DFT results

hydroxylated α-cristobalite SiO<sub>2</sub>(101) (single silanols, 4.9 OH/nm²), band of the O-H stretch of OH bonded to Hf (the 3rd highest in wavenumber of 3 such; one mode per cell) at the reacting site before the step Hf-O-H* + SiMe3(NMe2) → Hf-O-SiMe3* + HNMe2 (earlier: HfCl4 binds at O-H and loses Cl as HCl, then H2O replaces the grafted group's Cl with OH, releasing HCl (three times)), supercell cross-section 1.6 nm² | rev-vdW-DF2 (remark: not checked against measurements) | out-of-plane IR intensity per cell 20 km/mol
clean Si(100)-p(2×2) with buckled dimers, band of the rock of CH3 bonded to Si (the 3rd highest in wavenumber of 3 such; one mode per cell) at the reacting site after the step SiMe3(NMe2) → SiMe3* + NMe2*, supercell cross-section 1.2 nm² | rev-vdW-DF2 (remark: not checked against measurements; the product may have lower forms) | out-of-plane IR intensity per cell 0.0 km/mol